{"formula": "decomposition of surface-bound Ru(CH2C(CH)CH2) to adsorbed Ru and adsorbed CH2C(CH)CH2 on ruthenium (10-11)", "xc": "harmonic transition-state theory on rev-vdW-DF2", "remark": "this method missed its lab check on barriers; the saddle is mainly another motion than the bond's breaking", "log10 of the forward rate constant in s⁻¹ at 200 °C": 4.4, "log10 of the forward rate constant in s⁻¹ at 300 °C": 6.0, "log10 of the forward rate constant in s⁻¹ at 400 °C": 7.1, "log10 of the backward rate constant in site⁻¹ s⁻¹ at 300 °C and unit coverages": 6.1}
{"formula": "bond scission of adsorbed MoO(C6H6) that gives Mo(C6H6)* and O* on molybdenum (111)", "xc": "harmonic transition-state theory on rev-vdW-DF2", "remark": "this method missed its lab check on barriers", "log10 of the forward rate constant in s⁻¹ at 200 °C": 5.2, "log10 of the forward rate constant in s⁻¹ at 300 °C": 6.6, "log10 of the forward rate constant in s⁻¹ at 400 °C": 7.6, "log10 of the backward rate constant in site⁻¹ s⁻¹ at 300 °C and unit coverages": 6.6}